Computed values

| Compound | Case | Functional | Remark | Removal energy (at the easiest site found, with any ligands taken from the surface) [eV] |
|---|---|---|---|---|
| silicon (100) surface, initially bare with p(2×2) buckled dimers, after adsorption of 3.4 × 10¹⁴ HBr molecules/cm² | removal of one surface atom as SiBr2(g), periodic surface cell, 1.18 nm² in area | HSE06//r2SCAN+rVV10 | not checked against measurements; an upper bound | 5.70 |